Computed values

compound	space group	functional	result
CrSBr	No. 59	r2SCAN+rVV10	electron density-of-states effective mass 3.46 m₀; lightest principal electron mass 0.23 m₀; effective electron mass mn* in the direction of largest mass 33.43 m₀; energy separation to the next conduction band at the CBM 0.00 eV; hole DOS mass 0.87 m₀; lowest hole effective mass in any crystal direction 0.50 m₀
MgLiF3	No. 14	DFT-PBEsol	electronic part of the relative permittivity (εel) 2.04; lowest optical phonon frequency at Γ 42 1/cm; highest Γ-point phonon frequency including LO–TO splitting 633 1/cm; polar coupling factor 1/ε(∞) − 1/ε(0) 0.407
CaCdSn2O6	R3	a calculation of effective masses (r2SCAN on HSE06's structure, without spin-orbit coupling)	direction-averaged hole mass 3.71 m₀; electron density-of-states effective mass 0.27 m₀; lightest principal electron mass 0.27 m₀; effective electron mass mn* in the direction of largest mass 0.28 m₀; energy separation to the next conduction band at the CBM 3.31 eV; hole DOS mass 4.95 m₀
vacancy-ordered double perovskite Cs2TeCl6	-	hybrid DFT (HSE06)	calculated minimum direct energy gap 3.52 eV